DFT results

[r2SCAN + Boltzmann transport with a constant mean free path] PdBi (space group Cmc21), r2SCAN structure, axes b < a < c (remark: this method missed its lab check; the bands' parts of the mean Hall coefficient nearly cancel, so unequal scattering could change even its sign): ordinary weak-field Hall coefficient at 295 K (negative if electron-like) (field along a) = 0.253 ×10⁻¹⁰ m³/C, ordinary weak-field Hall coefficient at 295 K (negative if electron-like) (field along b) = 2.00 ×10⁻¹⁰ m³/C, ordinary weak-field Hall coefficient at 295 K (negative if electron-like) (field along c) = 1.10 ×10⁻¹⁰ m³/C, ordinary weak-field Hall coefficient at 295 K (negative if electron-like) (averaged over directions) = 1.12 ×10⁻¹⁰ m³/C